First-principles data

Task: estimate the optB88-vdW//rev-vdW-DF2 result for the reaction Al(CH2CHCH2)(C2H5)* → Al(CH2CHCH2)* + C2H5* on Al-terminated NiAl(100) (remark: this method puts whole depositions too far uphill).
Answer: reaction energy with each species adsorbed separately -0.16 eV

Q: What does rev-vdW-DF2 give for the decomposition step of surface-bound cyclic C(O)CHCHCHCHCH to cyclic CCHCHCHCHCH plus adsorbed O on Rh(100) (remark: not checked against measurements)?
A: The reaction energy with each species adsorbed separately is 0.65 eV.

Q: What does RPBE//rev-vdW-DF2 give for the reaction H2* + F* → HF* + H* on Ir(211) precovered with 14.6 F per nm² (1.09 nm² cell) (remark: not checked against measurements; the layer rearranges into a higher form than its reference, and a lower one may exist; an adsorbed state may be short-lived; the layer rearranges into a lower form than its reference; the layer has a lower arrangement that the search missed)?
A: The reaction energy with each species adsorbed separately is -1.80 eV.

Q: What does RPBE//rev-vdW-DF2 give for loss of one H atom from adsorbed CH3CH2CH2C to the surface, forming CH3CH2CHC* and H*, on Al-terminated Ni2Al3(10-11) (remark: not checked against measurements)?
A: The reaction energy with each species adsorbed separately is 0.36 eV.